Within HISS + one-dimensional multiphonon theory with HSE06 coupling, La on the Hf site paired with C on the O site in monoclinic HfO$_2$ in #14 (O site type: 4 × Hf at mean 2.20 Å, spin polarization 0 μB at q = -1 and 1 μB at q = -2, metastable minimum used for q = -2) (remark: a lower electronic state was found; from an extrapolated curve; such values missed their lab check badly, and real capture can be far faster) is found to have a direct multiphonon electron capture cross-section at 300 K, charge state -1 of 2.4e-18 cm².
Within HSE06 + one-dimensional multiphonon theory, a substitutional Ga atom paired with a substitutional Au atom in c-Si (overall spin moment 1 μB when the defect charge is +1, 2 μB when it is 0) (remark: the spin is unsure; from an extrapolated curve; such values missed their lab check badly, and real capture can be far faster) is found to have a direct NMP hole capture cross section, 300 K, charge state 0 of 9.1e-15 cm², a direct NMP hole capture cross section, 150 K, charge state 0 of 3.7e-15 cm², a direct NMP hole capture cross section, 450 K, charge state 0 of 1.3e-14 cm², a nonradiative hole capture coefficient at 300 K, direct multiphonon emission, for a centre initially in charge state 0 of 1.4e-07 cm³/s and an apparent activation energy E$_σ$ for hole capture at charge 0, from the cross-section near 300 K of 0.03 eV.
Within DD-r2SCAN + one-dimensional multiphonon theory with HSE06 coupling, a vacant Zn site paired with N on the O site in wurtzite ZnO (overall spin moment 0 μB when the defect charge is +3, 1 μB when it is +2, metastable arrangement when it is +2) (remark: it has rearranged away from the named sites; the same atoms are lower as another defect; one charge is never the lowest (negative U); from an extrapolated curve; such values missed their lab check badly, and real capture can be far faster) is found to have a direct multiphonon electron capture cross-section at 300 K, charge state +3 of 2.4e-14 cm².
Si on the Al site in alpha-Al$_2$O$_3$ (overall spin moment 1 μB when the defect charge is 0, 0 μB when it is -1, metastable arrangement when it is -1) was studied in HISS + one-dimensional multiphonon theory with HSE06 coupling (remark: one charge is never the lowest (negative U); near or past the s-wave limit, so it only shows fast capture; such values missed their lab check badly, and real capture can be far faster), where its direct multiphonon electron capture cross-section at 300 K, charge state 0 equals 1.4e-13 cm².
Within DD-r2SCAN + one-dimensional multiphonon theory with HSE06 coupling, Ag on Sn's site in rutile SnO2 in P42/mnm (net spin 1 μB at charge 0 and 2 μB at charge -1) (remark: such values missed their lab check badly, and real capture can be far faster) is found to have a direct multiphonon electron capture cross-section at 300 K, charge state 0 of 1.2e-20 cm².
Within HISS + one-dimensional multiphonon theory with HSE06 coupling, a H interstitial paired with a F interstitial in cubic In$_2$O$_3$ (overall spin moment 1 μB when the defect charge is +1, 0 μB when it is 0) (remark: other routes probably dominate; such values missed their lab check badly, and real capture can be far faster) is found to have a direct multiphonon electron capture cross-section at 300 K, charge state +1 of 3.7e-20 cm².
Within HISS + one-dimensional multiphonon theory with HSE06 coupling, a H interstitial paired with C on the O site in HfZrO$_4$ in #7 (O site, 1 Hf + 2 Zr neighbours at a mean 2.11 Å, net moment 0 μB at charge +3 and 1 μB at charge +2, metastable form at charge +2) (remark: it has rearranged away from the named sites; one charge is never the lowest (negative U); the carrier changes its orbital on the way; the host also self-traps holes; depends on where the coupling is taken; such values missed their lab check badly, and real capture can be far faster) is found to have a direct NMP hole capture cross section, 300 K, charge state +2 of 3.6e-20 cm².
Co on Ti's site in tetragonal SrTiO3 in I4/mcm (net spin 2 μB at charge +1 and 1 μB at charge 0) was studied in DD-r2SCAN + one-dimensional multiphonon theory with HSE06 coupling (remark: the same atoms are lower as another defect; the spin is unsure; depends on the cell's size; may include a distortion of the host itself; such values missed their lab check badly, and real capture can be far faster), where its direct NMP hole capture cross section, 300 K, charge state 0 equals 1.6e-15 cm².
A vacant Ga site paired with W on the In site in InGaZnO$_4$ in #10 (ordered cation arrangement, at the In site with 6 O nearest neighbours, mean distance 2.19 Å, net magnetization 2 μB in charge state +2 and 1 μB in charge state +1) was studied in DD-r2SCAN + one-dimensional multiphonon theory with HSE06 coupling (remark: from an extrapolated curve; such values missed their lab check badly, and real capture can be far faster), where its direct NMP hole capture cross section, 300 K, charge state +1 equals 4.6e-18 cm².
Within HSE06 + one-dimensional multiphonon theory, Cr on the Si site in Si$_2$N$_2$O in #36 (overall spin moment 2 μB when the defect charge is 0, 3 μB when it is -1) (remark: from an extrapolated curve; such values missed their lab check badly, and real capture can be far faster) is found to have a direct multiphonon electron capture cross-section at 300 K, charge state 0 of 1.9e-22 cm², a direct multiphonon electron capture cross-section at 150 K, charge state 0 of 5.4e-23 cm², a direct multiphonon electron capture cross-section at 450 K, charge state 0 of 1.1e-21 cm², a C$_n$ (300 K, direct multiphonon capture, defect charge q = 0 before capture) of 3.3e-15 cm³/s and an activation energy of the electron capture cross-section near 300 K, charge state 0 of 0.09 eV.
An O interstitial paired with a H interstitial in 4H-SiC in #186 (overall spin moment 1 μB when the defect charge is 0, 0 μB when it is -1, metastable arrangement when it is 0) was studied in HISS + one-dimensional multiphonon theory with HSE06 coupling (remark: one charge is never the lowest (negative U); other routes probably dominate; such values missed their lab check badly, and real capture can be far faster), where its direct multiphonon electron capture cross-section at 300 K, charge state 0 equals 4e-21 cm² and its direct NMP hole capture cross section, 300 K, charge state -1 equals 7.1e-15 cm².
B on Ga's site next to Li on Ga's site in wurtzite GaN in P63mc (net spin 1 μB at charge +1 and 0 μB at charge 0, in a metastable form at charge 0) was studied in HISS + one-dimensional multiphonon theory with HSE06 coupling (remark: the same atoms are lower as another defect; from an extrapolated curve; such values missed their lab check badly, and real capture can be far faster), where its direct NMP hole capture cross section, 300 K, charge state 0 equals 2e-16 cm².
Pt on the Zr site in monoclinic ZrO$_2$ (overall spin moment 0 μB when the defect charge is 0, 1 μB when it is -1) was studied in DD-r2SCAN + one-dimensional multiphonon theory with HSE06 coupling (remark: one charge is never the lowest (negative U); from an extrapolated curve; depends on where the coupling is taken; such values missed their lab check badly, and real capture can be far faster), where its direct multiphonon electron capture cross-section at 300 K, charge state 0 equals 1.6e-16 cm².
Ge on the Y site in C-type Y$_2$O$_3$ (6-fold O-coordinated Y site, mean distance 2.28 Å, total magnetic moment 1 μB for q = 0 and 0 μB for q = -1) was studied in r2SCAN + one-dimensional multiphonon theory with HSE06 coupling (remark: one charge is never the lowest (negative U); one vibration describes it poorly; such values missed their lab check badly, and real capture can be far faster), where its direct multiphonon electron capture cross-section at 300 K, charge state 0 equals 2.7e-17 cm².
Within r2SCAN + one-dimensional multiphonon theory with HSE06 coupling, a vacant Al site paired with Zn on the Al site in 2H-AlN (overall spin moment 3 μB when the defect charge is +1, 2 μB when it is 0) (remark: the same atoms are lower as another defect; the spin is unsure; may be a broken-symmetry spin state; such values missed their lab check badly, and real capture can be far faster) is found to have a direct NMP hole capture cross section, 300 K, charge state 0 of 3.5e-15 cm².
A H interstitial paired with a vacant Ge site in zinc blende SiGe (ordered-alloy cell, N↑ − N↓ equivalent to 1 μB with defect charge 0 and 0 μB with defect charge -1) was studied in r2SCAN + one-dimensional multiphonon theory with HSE06 coupling (remark: the same atoms are lower as another defect; the spin is unsure; a lower electronic state was found; the carrier changes its orbital on the way; from an extrapolated curve; other routes probably dominate; near or past the s-wave limit, so it only shows fast capture; such values missed their lab check badly, and real capture can be far faster), where its direct NMP hole capture cross section, 300 K, charge state -1 equals 5.9e-13 cm².